DFT results

crystal; symmetry; case; functional; remark; net magnetic moment of the 1-atom cell under a shear strain of 24.5% [μB]; net magnetic moment of the 1-atom cell under a shear strain of 28% [μB]; net magnetic moment of the 1-atom cell under a shear strain of 31.5% [μB]; net magnetic moment of the 1-atom cell under a shear strain of 35% [μB]
Fe; #229; under (110)[001] shear, all other stress components relaxed; DFT-PBEsol; past the first instability in PBEsol; 2.23; 2.24; 2.25; 2.26